Computed values

Within r2SCAN on r2SCAN+rVV10 geometries, a C atom (in C5H7O2; bonded to O and 2 C; one of 2 alike) of reacted acetylacetone (enol) (split into C5H7O2 (on Mo) and H (on Mo)) on Mo(110) slab with a p(2×1) array of O adatoms in threefold-coordinated hollows (½ monolayer) (areal coverage of 0.89 per square nanometer) (remark: other products may be lower) is found to have an initial-state Bader charge of C (no core hole) of 0.63 e, an atoms-in-molecules (AIM) charge on C with the core vacancy present and its charge counted of -0.53 e and a Bader electrons gained by the adsorbate upon core-hole creation (overestimates the charge transfer) of 1.13. The reaction O-H* + Ru(cymene)(chd) → O-Ru(chd)(cymene·H)* (Ru(cymene)(chd) = (1,3-cyclohexadiene)(p-cymene)ruthenium) on β-Si3N4(0001) with 6.0 OH/nm² and 6.0 NH/nm² (1.50 nm² surface unit cell, gas-phase pressure of 10 Pa) was studied in transition-state theory on r2SCAN+rVV10 (remark: this method missed its lab check on sticking probabilities; a lower path may exist; the saddle may be that of another motion; the slab has a lower form; with estimated vibrations), where its log10 A (s⁻¹), reaction from the adsorbed state, 250 °C equals 13.1 and its lg(k/s⁻¹) for the reaction starting from the adsorbed state, 250 °C equals -2.7. the gas-phase dissociative electron attachment e⁻ + Co(MeCp)H → CoH + MeCp⁻ was studied in B2GP-PLYP-D3(BJ)//ωB97X-D3(BJ) (remark: not checked against measurements; spin-contaminated; an electronic state is unsure), where its thermochemical threshold Eth(0 K) equals 2.01 eV. A surface Hf atom (bonded to 6 O, and to O of the adsorbate; 1.3 Å below the adsorbate-free surface's top heavy atom) beside intact adsorbed iPrOH on clean m-HfO2(-111) (areal coverage of 0.76 per square nanometer) was studied in r2SCAN+rVV10, where its distance from Hf to its nearest bonded O neighbour equals 2.09 angstrom, its length of the longest hafnium–oxygen bond equals 2.20 angstrom and its Hf(surface)-O(adsorbate) bond distance equals 2.21 angstrom. Within r2SCAN, an In atom (bonded to 5 O and 1 H; to 5 O without the defect; 1.88 Å from the defect) at interstitial H (charge -1; as H on metal; nearest metals Zn at 1.8 Å, In at 1.9 Å, Zn at 2.4 Å, In at 3.3 Å and Zn at 3.4 Å) in amorphous indium gallium zinc oxide with an atomic ratio of In:Ga:Zn = 2:1:2 (remark: not checked against measurements; a learned potential made the glass; usually not the lowest form at this charge; without the cell's charged background, about 0.2 eV higher per unit of positive charge; with the core hole its sign may differ) is found to have an initial-state In 1s binding energy relative to the average for indium in the defect-free film of 0.08 eV and an initial-state indium 1s core-electron binding energy minus that of the same atom without the defect of -0.12 eV. Within ωB97X-D3(BJ), gaseous NiOBr⁺ (triplet, rearranged, cation of: bromooxonickel) is found to have a Ni–O distance of 1.790 angstrom, a Ni–Br distance of 3.104 angstrom and a Br–Ni–O interatomic angle of 28 deg. the reaction NH3* + Cl* → NH2* + HCl* on Mo/N-terminated β-Mo2N(001) was studied in harmonic transition-state theory on RPBE//rev-vdW-DF2 (remark: the program warned about an electronic state), where its log10 of the forward rate coefficient in s⁻¹ per surface site at 200 °C, for unit coverages of the reactants equals -5.6, its log10 of the forward rate coefficient in s⁻¹ per surface site at 300 °C, for unit coverages of the reactants equals -2.6 and its log10 of the forward rate coefficient in s⁻¹ per surface site at 400 °C, for unit coverages of the reactants equals -0.4. the formation of 2 H* from surface-bound H2 on the (0001) facet of Ru with C2H5 already adsorbed at an areal density of 5.9 nm⁻² (periodic surface cell of 1.02 square nanometres) was studied in harmonic transition-state theory on rev-vdW-DF2 (remark: this method missed its lab check on clean surfaces' barriers; getting through the layer probably has a higher barrier; no saddle, as the path falls straight to the products), where its log10 of the reverse rate coefficient in s⁻¹ per surface site at 300 °C, for unit coverages of the reacting species equals 5.1 and its log10(sr) at 300 °C, with sr the reactive sticking coefficient without blocking by the layer equals -0.3.